{"formula": "ordered W0.8Mo0.2Si2", "sg": "Fmmm, No. 69", "case": "rhenium at the tungsten position (site 1 of 2), 1 in 12", "xc": "DFT (r2SCAN)", "density of electronic states g(E) within roughly 0.4 eV on either side of the Fermi level [states/eV per atom]": 0.106}
{"formula": "TaScB2", "sg": "Pmn21, No. 31", "xc": "PET-OMat-S (machine-learned potential)", "isotropic shear modulus μ (Hill approximation) [GPa]": 160.9, "Young's modulus (Voigt–Reuss–Hill average) [GPa]": 374.5}
{"formula": "Co5IrMoW", "sg": "Amm2, No. 38", "xc": "DFT (LDA)", "density of electronic states g(E) within roughly 0.4 eV on either side of the Fermi level [states/eV per atom]": 0.982, "largest on-site spin moment [μB]": 0.000}
{"formula": "ordered MgS0.5Se0.5", "sg": "P3m1, No. 156", "case": "(11-20) facet, 10.4 Å film", "xc": "DFT-PBE", "γ_surf [J/m²]": 0.45}